Calculated properties

We ran SevenNet-l3i5 (machine-learned potential) on a neutral oxygen vacancy (V_{O}) in sodium metagallate (NaGaO2) [R-3m] (28-atom supercell, referenced to the pure elements) and found that its energy of formation is 5.6 eV.
We ran LDA on the NaTl-type LiZn(111) surface (t_film = 10.7 Å) (remark: doubtful: it includes the strain energy of another functional's geometry) and found that its surface formation energy is 0.8 J/m².
We ran rev-vdW-DF2 on MoSeTe [P-6m2] and found that its formation energy from the elements is -0.4 eV per atom.
We ran SCAN on a silver dopant on a bismuth site (Ag_{Bi}) in yttrium platinum bismuth (YPtBi) [F-43m] (substituted fraction x = 1/8) and found that its calculated highest occupied to lowest unoccupied eigenvalue gap is 0.000 eV.